formula	theory	remark	shortest distance to an Pt atom at the transition state of the lowest-barrier hop [Å]	saddle-point height over the outermost atom of the clean surface, lowest-energy hopping path [Å]	Bader charge at the saddle point of the lowest-barrier hop [e]	adatom spin moment magnitude (Hirshfeld) at the lowest-barrier hopping saddle point [Bohr magnetons]
isolated Ti(ads) on biaxially strained Pt(111) (ε = −3%, compressive)	r2SCAN+rVV10	the program warned about an electronic state	2.28	1.75	1.47	0.00